Relaxed structures from a DFT study of these cases:
- tetrakis(dimethylamido)hafnium adsorbed on a full inhibitor layer of octylphosphonic acid (bound by OctPO3H2 + OH* → PC8H17O3* + H* + H2O; 5.0 per nm²) on amorphous HfO2 with 6.7 OH per nm²
- the reaction [C8H17O3P]H* + Hf(NMe2)4 → [C8H17O3P]Hf(NMe2)3* + HNMe2 (Hf(NMe2)4 = tetrakis(dimethylamido)hafnium) at a full inhibitor layer of octylphosphonic acid (bound by OctPO3H2 + OH* → PC8H17O3* + H* + H2O; 5.0 per nm²) on amorphous HfO2 with 6.7 OH per nm²
- the reaction Hf(NMe2)4 → HfC8H24N4(H)* (in which the surface's O-H bond parts, with what it took from the surface in brackets; Hf(NMe2)4 = tetrakis(dimethylamido)hafnium) at a full inhibitor layer of octylphosphonic acid (bound by OctPO3H2 + OH* → PC8H17O3* + H* + H2O; 5.0 per nm²) on amorphous HfO2 with 6.7 OH per nm²
- the reaction O-H* + Hf(NMe2)4 → O-Hf(NMe2)3* + HNMe2 (Hf(NMe2)4 = tetrakis(dimethylamido)hafnium) at a full inhibitor layer of octylphosphonic acid (bound by OctPO3H2 + OH* → PC8H17O3* + H* + H2O; 5.0 per nm²) on amorphous HfO2 with 6.7 OH per nm²
- tetrakis(dimethylamido)hafnium adsorbed on a full inhibitor layer of octylphosphonic acid (bound by OctPO3H2 + OH* → PC8H17O3* + H* + H2O; 5.0 per nm²), less one molecule per cell, on amorphous HfO2 with 6.7 OH per nm²
- the reaction Hf(NMe2)4 → HfC8H24N4(H)* (in which the surface's O-H bond parts, with what it took from the surface in brackets; Hf(NMe2)4 = tetrakis(dimethylamido)hafnium) at a full inhibitor layer of octylphosphonic acid (bound by OctPO3H2 + OH* → PC8H17O3* + H* + H2O; 5.0 per nm²), less one molecule per cell, on amorphous HfO2 with 6.7 OH per nm²
- the reaction [C8H17O3P]H* + Hf(NMe2)4 → [C8H17O3P]Hf(NMe2)3* + HNMe2 (Hf(NMe2)4 = tetrakis(dimethylamido)hafnium) at a full inhibitor layer of octylphosphonic acid (bound by OctPO3H2 + OH* → PC8H17O3* + H* + H2O; 5.0 per nm²), less one molecule per cell, on amorphous HfO2 with 6.7 OH per nm²
- the reaction O-H* + Hf(NMe2)4 → O-Hf(NMe2)3* + HNMe2 (Hf(NMe2)4 = tetrakis(dimethylamido)hafnium) at a full inhibitor layer of octylphosphonic acid (bound by OctPO3H2 + OH* → PC8H17O3* + H* + H2O; 5.0 per nm²), less one molecule per cell, on amorphous HfO2 with 6.7 OH per nm²

They can include metastable forms and reference structures, such as a clean host or a free molecule. Learned potentials proposed many of the starting structures, and made any amorphous part.

A slab (C48H123Hf29N4O73P5), relaxed in r2SCAN+rVV10 with the first 49 atoms held:
282
Lattice="11.0452 0 0 -0.3012 10.8186 0 0 0 40" pbc="T T F"
H 3.936 6.808 6
O 4.147 7.473 6.655
H 0.503 1.544 7.021
H 2.618 3.776 7.005
O 1.034 0.885 7.479
O 1.971 3.436 7.627
H 6.892 8.544 7.691
O 1.544 9.102 7.87
O 9.528 8.735 8.066
Hf 3.057 7.979 8.209
H 4.377 10.627 8.22
O 2.018 6.307 8.3
O 4.565 9.685 8.312
O 6.901 8.257 8.61
Hf -0.088 9.996 8.559
O 10.165 4.413 8.75
Hf 2.333 1.742 8.914
O 4.261 1.958 8.916
Hf 1.026 4.792 8.981
H 6.879 6.044 8.958
O 9.872 0.572 9.287
O 6.962 5.309 9.578
O 7.571 2.533 9.751
Hf 8.725 8.243 9.782
O 1.72 0.124 9.932
Hf 5.617 9.168 10.042
O 1.548 3.061 10.13
Hf 8.717 4.309 10.109
O 3.958 7.954 10.117
Hf 5.618 2.347 10.356
O 9.403 6.454 10.389
O 10.53 9.066 10.431
O 5.564 0.263 10.567
Hf 8.797 1.012 10.78
O 7.66 9.826 10.836
O 0.983 5.385 10.872
O 5.046 4.194 10.951
O 6.887 7.56 10.973
O 9.74 2.813 11.216
Hf 6.206 5.764 11.69
O 1.466 8.172 11.661
Hf 0.733 10.249 11.7
Hf -0.152 6.857 11.828
Hf 0.517 3.438 11.92
O 7.726 4.499 11.956
O 4.279 2.079 12.061
O 6.846 1.814 12.203
Hf 3.387 7.977 12.179
O 5.192 9.052 12.168
O 9.977 0.187 12.228
O 1.03 1.484 12.396
O 4.228 6.105 12.4
O 2.781 10.094 12.517
O 10.298 5.041 12.612
Hf 5.291 0.347 12.707
Hf 7.396 8.679 12.731
Hf 4.033 3.954 12.759
O 9.41 8.116 12.754
O 2.12 3.959 13.15
O 6.838 6.836 13.405
O 6.771 10.429 13.464
Hf 7.393 3.102 13.662
O 0.423 9.921 13.699
Hf 10.715 1.075 13.933
O 5.631 4.206 13.943
O 0.36 6.888 13.975
O 8.822 1.76 14.222
O -0.026 3.145 14.187
O 2.958 8.024 14.257
O 4.26 0.246 14.456
Hf 10.145 5.114 14.604
Hf 2.274 9.921 14.592
Hf 10.126 8.536 14.715
O 6.384 1.645 14.799
O 8.154 4.737 14.76
H 4.694 6.922 14.821
O 7.907 8.727 14.861
Hf 7.873 0.15 15.247
O 1.514 1.168 15.197
Hf 1.824 3.489 15.219
O 3.829 2.861 15.277
O 3.11 5.246 15.296
O 9.619 10.499 15.329
Hf 7.4 6.726 15.379
O 5.285 6.568 15.501
O 9.446 6.808 15.62
Hf 1.82 6.834 15.719
O 0.694 5.073 15.785
O 0.851 8.695 15.851
H 1.301 1.095 16.147
Hf 4.841 1.259 16.133
Hf 4.91 4.595 16.052
O 5.949 10.483 16.512
O 3.051 10.401 16.619
H 10.486 0.323 16.684
O 5.937 2.946 16.875
H 6.901 2.895 16.891
H 5.955 9.575 16.855
O 8.32 1.324 16.979
O 9.78 3.402 17.032
O 3.284 7.969 17.035
O 6.759 5.416 17.09
O 1.807 3.032 17.242
O 10.785 1.05 17.302
O 7.024 7.798 17.273
P 9.545 2.02 17.58
H 0.865 9.091 17.677
P 2.961 9.287 17.701
O 3.849 4.356 17.821
O 1.371 6.54 17.754
O 3.874 1.816 17.968
H 10.394 4.385 17.971
P 3.037 3.084 18.158
P 6.92 6.554 18.187
O 1.526 9.367 18.352
O 10.243 7.39 18.628
H 4.59 6.312 18.737
O 10.758 4.883 18.79
P 0.294 6.318 18.789
H 9.253 6.975 18.807
H 5.036 9.411 18.856
O 8.118 6.358 19.072
C 4.009 9.698 19.098
H 8.477 10.693 19.236
H 3.99 10.786 19.198
C 5.502 6.563 19.28
C 9.375 1.952 19.365
H 8.423 2.431 19.614
H 6.978 4.241 19.635
H 5.413 7.605 19.58
H 10.438 0.113 19.734
H 10.164 2.561 19.818
H 1.481 3.666 19.798
H 5.318 3.721 19.777
C 9.422 0.501 19.865
H 1.811 1.104 19.889
C 2.456 3.174 19.851
H 3.305 7.953 20.138
C 6.111 4.259 20.302
H 3.126 3.83 20.414
H 1.988 5.98 20.405
C 0.993 6.437 20.437
C 3.5 9.005 20.364
C 2.338 1.814 20.538
C 5.703 5.709 20.541
H 1.134 7.5 20.65
H 2.53 9.436 20.627
H 3.343 1.403 20.69
H 4.773 5.745 21.123
H -0.118 4.753 21.19
H 6.475 6.185 21.155
H 8.322 9.036 21.192
C 8.998 0.34 21.318
H 6.738 2.488 21.327
H 5.404 8.66 21.349
H 7.947 0.633 21.429
C 0.137 5.767 21.513
C 6.468 3.518 21.587
H 10.228 6.298 21.613
C 4.41 9.06 21.586
H 0.578 2.2 21.718
H 9.931 9.444 21.744
C 8.875 9.735 21.834
C 1.626 1.918 21.881
H 4.567 10.099 21.905
H 9.571 1.03 21.952
H 7.367 3.964 22.034
H 4.397 3.269 22.117
H 0.928 10.635 22.121
H 3.436 7.287 22.281
H 2.068 2.737 22.464
C 5.35 3.469 22.624
C 1.698 0.631 22.688
H 1.842 5.248 22.709
C 3.778 8.238 22.706
H 2.753 0.349 22.81
C 0.845 5.688 22.858
H 5.234 4.445 23.113
H 2.869 8.744 23.056
H 5.642 1.418 23.173
H 1.019 6.696 23.258
H 8.124 7.443 23.278
C 8.425 9.58 23.279
H 10.93 3.859 23.448
H 7.356 9.824 23.355
H 5.563 7.38 23.543
C 5.563 2.391 23.679
H 9.728 7.937 23.785
C 0.082 4.851 23.875
C 4.673 7.922 23.894
C 8.664 8.196 23.868
H 8.945 10.322 23.901
H -0.007 0.998 23.956
C 1.053 0.732 24.064
H 10.145 5.303 24.058
H 3.482 2.37 24.163
H 6.525 2.544 24.183
H 3.481 6.218 24.443
H 5.042 8.848 24.354
H 0.355 9.455 24.366
H 1.514 1.56 24.618
C 4.435 2.327 24.701
H 4.479 0.176 24.931
C 3.941 7.083 24.936
H 1.937 9.975 24.918
C 0.881 10.272 24.879
H 1.807 4.23 24.994
C 0.828 4.689 25.191
H 4.462 3.221 25.336
H 3.107 7.669 25.348
C 8.228 8.112 25.325
H 8.008 5.954 25.39
H 7.162 8.356 25.383
C 4.469 1.071 25.561
H 1.044 5.678 25.616
H 5.603 5.938 25.672
H 10.892 2.869 25.784
H 7.608 1.317 25.909
H 8.747 8.89 25.898
H 9.552 6.538 26.005
C 8.482 6.756 25.964
C 4.824 6.597 26.075
H 3.592 1.001 26.209
H 5.358 1.039 26.198
C 0.076 3.852 26.215
C 0.353 10.401 26.301
H 10.342 10.693 26.27
H 10.152 4.32 26.425
H 6.638 3.549 26.53
H 5.349 7.449 26.516
H 0.002 8.285 26.622
H 1.18 0.404 26.803
H 9.086 1.774 26.769
H 3.56 4.972 26.766
C 8.09 1.332 26.901
H 8.092 6.708 26.984
C 0.516 9.119 27.106
H 8.23 0.289 27.205
C 4.042 5.87 27.159
H 1.572 8.848 27.193
H 1.781 3.143 27.31
H 4.094 9.41 27.32
H 8.104 3.967 27.427
C 7.14 3.445 27.508
C 0.841 3.67 27.519
H 6.614 8.882 27.53
H 3.255 6.511 27.565
N 7.309 2.058 27.882
H 1.128 4.655 27.904
H 4.688 5.568 27.986
H 4.15 2.149 28.12
H 0.112 9.219 28.116
H 6.534 3.973 28.248
H 10.879 1.893 28.267
C 4.128 9.626 28.401
C 0.047 2.919 28.578
C 6.464 9.099 28.597
H 3.365 10.379 28.612
H 10.131 3.407 28.759
N 5.429 10.088 28.821
H 3.837 8.7 28.923
H 3.661 3.602 28.991
H 7.426 9.444 28.997
C 3.851 2.526 29.107
H 6.232 8.147 29.101
Hf 6.394 1.094 29.44
H 2.894 2.048 29.365
H 0.581 2.874 29.529
N 4.88 2.264 30.094
H 8.866 2.533 30.622
N 7.702 0.824 30.975
H 9.782 1.133 31.201
C 8.828 1.673 31.294
H 4.486 3.968 31.276
C 4.586 2.876 31.368
H 6.491 9.848 31.59
H 3.641 2.501 31.79
H 8.251 9.885 31.799
C 7.334 10.492 31.855
H 5.383 2.664 32.082
H 8.769 2.052 32.325
H 7.208 10.792 32.905

A slab (C48H123Hf29N4O73P5), relaxed in r2SCAN+rVV10 with the first 49 atoms held:
282
Lattice="11.0452 0 0 -0.3012 10.8186 0 0 0 40" pbc="T T F"
H 3.936 6.808 6
O 4.147 7.473 6.655
H 0.503 1.544 7.021
H 2.618 3.776 7.005
O 1.034 0.885 7.479
O 1.971 3.436 7.627
H 6.892 8.544 7.691
O 1.544 9.102 7.87
O 9.528 8.735 8.066
Hf 3.057 7.979 8.209
H 4.377 10.627 8.22
O 2.018 6.307 8.3
O 4.565 9.685 8.312
O 6.901 8.257 8.61
Hf -0.088 9.996 8.559
O 10.165 4.413 8.75
Hf 2.333 1.742 8.914
O 4.261 1.958 8.916
Hf 1.026 4.792 8.981
H 6.879 6.044 8.958
O 9.872 0.572 9.287
O 6.962 5.309 9.578
O 7.571 2.533 9.751
Hf 8.725 8.243 9.782
O 1.72 0.124 9.932
Hf 5.617 9.168 10.042
O 1.548 3.061 10.13
Hf 8.717 4.309 10.109
O 3.958 7.954 10.117
Hf 5.618 2.347 10.356
O 9.403 6.454 10.389
O 10.53 9.066 10.431
O 5.564 0.263 10.567
Hf 8.797 1.012 10.78
O 7.66 9.826 10.836
O 0.983 5.385 10.872
O 5.046 4.194 10.951
O 6.887 7.56 10.973
O 9.74 2.813 11.216
Hf 6.206 5.764 11.69
O 1.466 8.172 11.661
Hf 0.733 10.249 11.7
Hf -0.152 6.857 11.828
Hf 0.517 3.438 11.92
O 7.726 4.499 11.956
O 4.279 2.079 12.061
O 6.846 1.814 12.203
Hf 3.387 7.977 12.179
O 5.192 9.052 12.168
O 9.982 0.188 12.224
O 1.037 1.483 12.394
O 4.227 6.108 12.392
O 2.771 10.096 12.516
O 10.312 5.043 12.65
Hf 5.303 0.355 12.706
Hf 7.4 8.669 12.734
Hf 4.035 3.956 12.757
O 9.411 8.117 12.758
O 2.124 3.97 13.137
O 6.831 6.838 13.41
O 6.786 10.427 13.46
Hf 7.392 3.114 13.648
O 0.412 9.924 13.699
Hf 10.724 1.073 13.929
O 5.635 4.221 13.935
O 0.37 6.908 13.986
O 8.83 1.772 14.181
O 0.002 3.131 14.183
O 2.969 8.031 14.256
O 4.274 0.226 14.448
Hf 2.272 9.929 14.584
O 8.135 4.754 14.742
Hf 10.141 5.073 14.657
Hf 10.129 8.535 14.721
O 6.369 1.643 14.761
H 4.711 6.959 14.869
O 7.914 8.723 14.87
Hf 7.876 0.175 15.221
O 1.537 1.155 15.192
O 3.836 2.86 15.247
Hf 1.845 3.496 15.202
O 3.136 5.256 15.279
Hf 7.418 6.716 15.387
O 9.611 10.52 15.35
O 5.305 6.588 15.537
O 9.465 6.798 15.635
Hf 1.829 6.85 15.691
O 0.744 5.089 15.77
O 0.86 8.72 15.847
Hf 4.923 4.595 16.04
H 1.334 1.099 16.144
Hf 4.833 1.258 16.116
O 5.999 10.527 16.548
O 3.083 10.393 16.605
H 10.419 0.471 16.683
O 9.807 3.601 16.772
O 8.271 1.554 16.853
H 6.883 2.819 16.862
O 5.921 2.929 16.855
H 5.963 9.612 16.863
O 3.293 7.966 17.04
O 6.76 5.362 17.081
O 10.713 1.247 17.24
O 1.816 3.037 17.227
O 7.141 7.721 17.325
P 9.499 2.267 17.417
H 0.888 9.119 17.606
O 1.307 6.635 17.722
P 2.969 9.289 17.695
O 3.858 4.351 17.815
O 3.871 1.807 17.95
H 10.487 4.501 17.873
P 3.044 3.079 18.146
P 6.954 6.462 18.206
O 1.522 9.392 18.315
H 8.591 10.445 18.473
H 4.603 6.376 18.64
O 10.833 4.873 18.746
P 0.32 6.331 18.815
O 10.204 7.344 18.808
H 9.244 6.848 18.928
H 5.033 9.443 18.873
O 8.117 6.16 19.112
C 3.997 9.707 19.101
C 9.302 2.427 19.194
C 5.493 6.589 19.233
H 3.957 10.794 19.201
H 8.792 3.376 19.384
H 7.508 1.288 19.549
H 5.459 7.655 19.46
C 8.814 10.683 19.517
H 10.312 2.53 19.602
H 9.908 10.675 19.603
H 5.448 3.834 19.731
C 8.564 1.252 19.844
C 2.466 3.154 19.837
H 1.491 3.644 19.788
H 1.817 1.085 19.864
H 8.147 8.659 19.859
H 3.354 7.945 20.157
H 2.121 5.957 20.3
H 3.135 3.806 20.403
H 6.992 4.29 20.421
C 1.119 6.383 20.417
C 3.482 9.012 20.361
C 8.223 9.598 20.413
C 2.351 1.79 20.514
C 5.91 4.359 20.573
C 5.506 5.834 20.569
H 2.483 9.398 20.578
H 3.355 1.377 20.658
H 1.246 7.44 20.667
H 7.199 9.88 20.693
H 8.588 1.405 20.93
H 4.496 5.919 20.994
H 0.136 4.632 21.214
H 6.165 6.378 21.252
H 5.357 8.786 21.419
H 10.039 9.001 21.375
C 0.353 5.658 21.525
C 4.345 9.164 21.604
H 0.605 2.191 21.711
H 10.424 6.138 21.674
C 9.038 9.338 21.674
C 1.649 1.886 21.861
H 5.834 2.618 21.85
C 5.53 3.671 21.889
H 4.456 10.227 21.86
H 4.437 3.669 21.998
H 8.221 7.379 21.977
H 0.944 10.599 22.051
H 9.179 10.271 22.239
H 2.115 2.682 22.457
H 3.683 7.334 22.5
C 1.697 0.585 22.645
C 8.396 8.289 22.568
H 2.127 5.201 22.654
H 2.747 0.302 22.797
C 1.132 5.632 22.835
C 3.719 8.398 22.763
H 7.405 8.642 22.881
H 2.674 8.712 22.879
C 6.127 4.323 23.132
H 7.223 4.279 23.071
H 5.869 5.389 23.151
H 1.312 6.658 23.18
H 10.193 7.561 23.496
H 0.276 3.81 23.598
C 9.21 7.935 23.803
H 10.98 0.856 23.852
C 0.429 4.845 23.93
C 1.006 0.661 23.999
H 5.497 8.305 23.97
H 10.474 5.26 24.088
H 8.322 5.989 24.1
C 4.434 8.553 24.093
H 0.537 9.349 24.254
C 5.662 3.704 24.445
H 9.404 8.841 24.388
H 4.401 9.605 24.407
H 6.844 0.484 24.547
H 5.993 2.659 24.504
H 4.563 3.673 24.464
H 1.399 1.52 24.559
C 8.507 6.903 24.668
C 0.895 10.216 24.824
H 8.002 10.329 24.799
H 3.897 6.623 24.875
H 7.535 7.273 25.005
H 1.969 10.053 24.97
H 2.179 4.404 25.11
C 3.84 7.675 25.186
H 8.176 2.493 25.259
C 1.182 4.846 25.253
H 2.77 7.894 25.289
C 7.124 10.754 25.306
H 9.603 1.523 25.635
H 7.253 4.562 25.609
H 5.782 5.501 25.605
H 1.357 5.881 25.573
H 9.086 6.636 25.556
H 6.502 9.909 25.634
C 6.163 4.475 25.661
C 8.644 1.874 26.039
H 0.274 3.059 26.026
H 10.169 10.365 26.048
H 4.727 1.118 26.102
C 0.206 10.25 26.182
C 0.444 4.093 26.349
N 7.794 0.774 26.428
H 5.595 7.628 26.421
H 10.492 4.533 26.48
C 4.526 7.849 26.533
H 0.129 8.104 26.501
H 3.181 10.754 26.553
H 0.84 0.322 26.73
H 4.473 8.899 26.841
C 4.112 0.756 26.93
H 8.855 2.513 26.898
C 5.776 3.851 26.991
H 8.254 8.578 26.953
C 0.488 9.005 27.01
H 6.217 2.855 27.093
H 4.692 3.737 27.08
H 3.428 1.572 27.219
H 1.562 8.887 27.172
H 3.984 5.913 27.349
H 2.166 3.649 27.556
C 3.94 6.968 27.626
C 1.167 4.083 27.689
H 6.119 4.457 27.833
H 2.89 7.212 27.808
H 7.412 7.251 27.774
C 8.004 8.168 27.935
N 4.931 0.33 28.039
H 1.328 5.114 28.023
H 0.004 9.051 27.987
Hf 6.965 0.192 28.185
H 0.254 2.266 28.446
H 8.947 7.858 28.412
H 4.479 7.09 28.569
N 7.297 9.141 28.733
C 0.404 3.306 28.752
H 3.214 9.772 28.823
H 10.459 3.741 28.914
C 3.816 10.644 29.126
H 3.421 0.592 29.497
N 7.499 1.432 29.704
H 0.927 3.3 29.71
H 5.766 2.611 29.767
H 9.316 0.406 29.976
H 6.374 7.748 30.046
H 4.439 10.334 29.972
C 7.026 8.635 30.063
C 6.713 2.493 30.297
H 7.243 3.458 30.261
C 8.735 1.215 30.431
H 9.366 2.115 30.438
H 7.954 8.346 30.58
H 6.537 9.396 30.68
H 6.491 2.288 31.356
H 8.547 0.94 31.48

A slab (C40H99Hf28O73P5), relaxed in r2SCAN+rVV10 with the first 49 atoms held:
245
Lattice="11.0452 0 0 -0.3012 10.8186 0 0 0 37.5" pbc="T T F"
H 3.936 6.808 6
O 4.147 7.473 6.655
H 0.503 1.544 7.021
H 2.618 3.776 7.005
O 1.034 0.885 7.479
O 1.971 3.436 7.627
H 6.892 8.544 7.691
O 1.544 9.102 7.87
O 9.528 8.735 8.066
Hf 3.057 7.979 8.209
H 4.377 10.627 8.22
O 2.018 6.307 8.3
O 4.565 9.685 8.312
O 6.901 8.257 8.61
Hf -0.088 9.996 8.559
O 10.165 4.413 8.75
Hf 2.333 1.742 8.914
O 4.261 1.958 8.916
Hf 1.026 4.792 8.981
H 6.879 6.044 8.958
O 9.872 0.572 9.287
O 6.962 5.309 9.578
O 7.571 2.533 9.751
Hf 8.725 8.243 9.782
O 1.72 0.124 9.932
Hf 5.617 9.168 10.042
O 1.548 3.061 10.13
Hf 8.717 4.309 10.109
O 3.958 7.954 10.117
Hf 5.618 2.347 10.356
O 9.403 6.454 10.39
O 10.53 9.066 10.431
O 5.564 0.263 10.567
Hf 8.797 1.012 10.78
O 7.66 9.826 10.836
O 0.983 5.385 10.872
O 5.046 4.194 10.951
O 6.887 7.56 10.973
O 9.74 2.813 11.216
Hf 6.206 5.764 11.69
O 1.466 8.172 11.661
Hf 0.733 10.249 11.7
Hf -0.152 6.857 11.828
Hf 0.517 3.438 11.92
O 7.726 4.499 11.956
O 4.279 2.079 12.061
O 6.846 1.814 12.203
Hf 3.387 7.977 12.179
O 5.192 9.052 12.168
O 9.981 0.187 12.224
O 1.035 1.481 12.392
O 4.228 6.108 12.392
O 2.775 10.098 12.517
O 10.31 5.043 12.646
Hf 5.298 0.351 12.704
Hf 7.399 8.673 12.735
Hf 4.034 3.957 12.757
O 9.41 8.117 12.757
O 2.123 3.963 13.135
O 6.835 6.837 13.409
O 6.78 10.428 13.466
Hf 7.394 3.112 13.651
O 0.417 9.922 13.699
Hf 10.724 1.072 13.927
O 5.635 4.216 13.937
O 0.368 6.904 13.983
O 8.831 1.771 14.191
O 0 3.134 14.18
O 2.969 8.032 14.253
O 4.275 0.233 14.451
Hf 2.275 9.93 14.588
O 8.138 4.753 14.746
Hf 10.143 5.079 14.651
Hf 10.131 8.532 14.719
O 6.378 1.649 14.778
H 4.709 6.953 14.852
O 7.911 8.721 14.871
Hf 7.875 0.175 15.23
O 1.537 1.153 15.187
Hf 1.841 3.496 15.202
O 3.831 2.859 15.254
O 3.133 5.254 15.255
O 9.611 10.511 15.339
Hf 7.412 6.72 15.385
O 5.3 6.584 15.524
O 9.46 6.799 15.634
Hf 1.837 6.849 15.693
O 0.741 5.091 15.774
O 0.863 8.714 15.85
Hf 4.915 4.597 16.036
H 1.321 1.099 16.138
Hf 4.835 1.26 16.123
O 5.995 10.525 16.548
O 3.091 10.392 16.613
H 10.434 0.425 16.656
O 9.831 3.555 16.787
O 8.293 1.514 16.889
H 6.88 2.844 16.878
O 5.917 2.937 16.864
H 5.97 9.613 16.875
O 3.312 7.961 17.022
O 6.755 5.372 17.079
O 10.741 1.187 17.227
O 1.791 3.018 17.227
O 7.099 7.738 17.331
P 9.539 2.217 17.43
H 0.909 9.112 17.636
O 1.363 6.612 17.737
P 2.996 9.277 17.694
O 3.818 4.358 17.788
H 10.497 4.49 17.866
O 3.863 1.813 17.953
P 3.022 3.078 18.14
P 6.962 6.469 18.204
O 1.557 9.375 18.333
H 8.638 10.326 18.528
O 10.831 4.885 18.734
H 4.63 6.365 18.747
O 10.231 7.37 18.728
P 0.328 6.34 18.796
H 9.262 6.877 18.858
H 5.07 9.332 18.855
O 8.164 6.185 19.065
C 4.054 9.657 19.094
C 9.411 2.35 19.214
H 4.073 10.745 19.201
C 5.554 6.508 19.311
H 8.932 3.304 19.45
H 5.345 3.767 19.363
H 7.613 1.229 19.575
H 10.44 2.42 19.582
C 8.888 10.595 19.559
H 9.983 10.563 19.625
H 5.547 7.534 19.681
C 2.465 3.161 19.84
H 1.513 3.699 19.814
H 7.006 4.061 19.776
H 1.714 1.124 19.861
C 8.668 1.181 19.866
H 8.232 8.587 20.035
H 3.338 7.92 20.134
C 5.988 4.104 20.173
H 3.175 3.77 20.406
H 2.032 5.934 20.398
C 1.046 6.409 20.437
C 3.517 8.975 20.355
C 2.298 1.794 20.503
C 5.661 5.555 20.516
C 8.286 9.567 20.515
H 3.286 1.332 20.608
H 2.538 9.403 20.585
H 1.204 7.465 20.668
H 7.253 9.862 20.747
H 8.695 1.339 20.951
H 5.9 2.114 20.955
H 4.704 5.594 21.056
H -0.093 4.732 21.173
H 6.419 5.95 21.2
C 5.875 3.138 21.348
H 5.391 8.653 21.402
C 0.167 5.744 21.498
H 10.261 6.285 21.58
H 10.046 8.971 21.579
C 4.392 9.058 21.599
H 0.589 2.176 21.767
H 4.895 3.247 21.835
C 9.074 9.427 21.812
C 1.648 1.904 21.878
H 7.947 3.32 21.893
H 4.54 10.105 21.896
H 9.295 10.419 22.232
H 1.003 10.613 22.154
H 2.114 2.729 22.434
C 6.972 3.273 22.398
H 3.538 7.25 22.355
H 8.042 7.637 22.42
C 1.776 0.626 22.694
H 1.828 5.19 22.744
C 3.736 8.265 22.723
H 2.841 0.373 22.778
H 7.051 1.171 22.83
H 6.869 4.22 22.941
C 0.844 5.664 22.86
C 8.355 8.593 22.863
H 2.751 8.697 22.939
H 1.042 6.672 23.247
H 7.429 9.107 23.155
C 6.97 2.115 23.387
H 10.871 3.872 23.45
H 5.521 7.737 23.802
H 10.077 7.737 23.815
H 6.002 2.076 23.904
H 9.053 2.209 23.89
C 0.022 4.869 23.865
H 0.089 0.845 24.02
H 10.084 5.34 23.991
C 4.531 8.159 24.015
C 1.179 0.728 24.091
C 9.199 8.328 24.102
C 8.09 2.183 24.415
H 4.709 9.159 24.432
H 9.588 9.28 24.48
H 0.872 9.425 24.453
H 1.551 1.637 24.581
H 3.665 6.287 24.611
H 8.168 0.064 24.863
H 8.011 6.673 24.85
H 8.026 3.128 24.965
C 3.818 7.286 25.04
C 1.204 10.34 24.961
H 1.677 4.25 25.089
H 2.294 10.25 25.06
C 0.692 4.718 25.223
C 8.432 7.618 25.208
H 2.813 7.688 25.222
C 8.065 1.016 25.391
H 7.6 8.233 25.561
H 10.688 2.917 25.748
H 0.888 5.709 25.651
H 7.121 0.987 25.942
H 8.874 1.084 26.122
H 9.07 7.395 26.066
C 10.914 3.891 26.2
H 5.557 6.756 26.187
H 10.535 10.509 26.243
C 0.576 10.399 26.346
H 9.944 4.38 26.361
C 4.551 7.15 26.367
H 0.53 8.261 26.692
H 4.69 8.145 26.809
H 1.226 0.483 26.861
H 3.698 5.241 26.932
C 0.889 9.169 27.186
C 3.812 6.246 27.345
H 1.967 9.059 27.33
H 1.508 3.163 27.381
C 0.549 3.669 27.544
H 2.809 6.629 27.551
H 0.792 4.638 27.994
H 10.511 1.87 28.082
H 0.424 9.22 28.172
H 4.339 6.16 28.297
C 10.736 2.853 28.502
H 9.784 3.353 28.695
H 0.186 2.698 29.462
